ZrRu (B₂) system at a degree of Ru richness of 0.26 | VASP (PBEsol) | ⟨γ⟩ 1.97 J/m^2 | percentage of dominant facets 74.6 % | average surface stress σs 2.42 N/m